a dielectric-dependent hybrid with spin–orbit coupling gives the interface of β-AlxIn1−xGaO3 (x = 0.75) with β-Al1.5In0.25Ga0.25O3 on a (010) β-Ga2O3 substrate (remark: this method failed a lab check: barrier for holes) a valence band offset E_v(β-Al0.75In0.25GaO3) − E_v(β-Al1.5In0.25Ga0.25O3) of 0.170 eV.